Simulation summary

Formula  Symmetry  Case  Functional  Remark  Result
rhombohedral YOF  R-3m  Se on O's site  DD-RSH-CAM  a further charge may be stable  upper limit of the stable charge-state range 6 e
θ-Al2O3  C2/m  F on O's site next to Hf on Al's site, charge -1, spin 1/2, on the O site with 3 Al at a mean 1.83 Å and the Al site with 6 O at a mean 1.93 Å, about C1 symmetry, nucleus: O with 3 Al at 1.74 to 1.87 Å, 3.46 Å from the atom with the most spin  DD-PBE0 on HSE06 geometries  -  a_iso(¹⁷O) -23.8 MHz; uniaxial hyperfine constant b of the oxygen-17 nucleus (A∥ = a + 2b) -2.37 MHz; quadrupolar coupling constant χ of oxygen-17 4.09 MHz; Voronoi spin population of the atom 0.019 electrons
decomposition of CH2OH* into CHOH* and H* over Si/Ti-terminated TiSi2(131) in the C54 phase (lattice constants ordered a < b < c)  -  -  RPBE//rev-vdW-DF2  -  intrinsic activation energy of the surface step, from the adsorbed reactant 1.06 eV
gaseous Mn(OH)(acac)⁻  -  quintet, anion of: (acetylacetonato)(hydroxo)manganese  ωB97X-D3(BJ)  -  Mn partial atomic charge (Hirshfeld) 0.41 e; Hirshfeld charge on the hydroxyl group -0.41 e; net Hirshfeld charge on the acetylacetonato ligand -1.00 e; Mn Hirshfeld spin population 4.57; spin population (Hirshfeld) of the hydroxido ligand 0.11; Hirshfeld spin population on the acac ligand -0.68
solid Ti(C12H23P)2Cl4 (C12H23P has SMILES C1CCC(PC2CCCCC2)CC1)  -  molecular crystal, space group P21/c, 2 formula units per primitive cell  r2SCAN-D4//rev-vdW-DF2  the same calculation in rev-vdW-DF2 missed its lab check on differences between like compounds; melting and decomposition are ignored; this method overstates metal-organics' vapor pressures, on average over tenfold  log₁₀[p_vap(25 °C)/Pa] -10.2; log₁₀[p_vap(275 °C)/Pa] 3.8; log₁₀[p_vap(325 °C)/Pa] 5.1; log₁₀[p_vap(375 °C)/Pa] 6.3; temperature for a sublimation pressure of 1 Torr 498 K
Mo diffusion along the (11-24)[1-100] symmetric tilt grain boundary in hcp Ru  -  -  RPBE  the same calculation in r2SCAN missed its lab check  relative energy of substitutional Mo, referenced to the most stable Mo state there 0.00 eV; E(Mo_Ru + V_Ru pair) − E(most stable Mo state there) 0.99 eV; Mo interstitial(cy) energy relative to the Mo ground-state configuration there 1.19 eV
C2H2_ads on rhodium (100)  -  -  RPBE//rev-vdW-DF2  the same calculation in rev-vdW-DF2 missed its lab check on binding energies  ΔG of adsorption at 200 °C and a pressure of 10 Pa, harmonic adsorbate model -1.33 eV; ΔG of adsorption at 300 °C and a pressure of 10 Pa, harmonic adsorbate model -1.07 eV; ΔG of adsorption at 400 °C and a pressure of 10 Pa, harmonic adsorbate model -0.82 eV
AlN(0001) slab with a mixed top termination of 75% Al–OH and 25% Al–H2O  -  Cl atom (bonded to Al; accepting an H bond from O; one of 3 alike) of intact adsorbed AlCl3, surface coverage 1.00 nm⁻²  PBEsol ΔSCF on r2SCAN+rVV10 geometries  its lab check passed, but had no case like this; the slab has an unscreened polarization field; the surface is metastable, as it has a lower form; the slab's own field lowers the top's lines by roughly 0.55 eV against the substrate's; a bond of the surface opens  Cl 2p3/2 binding energy (referenced to the vacuum level of the adsorbate-free surface, calibrated to one measured line) 202.70 eV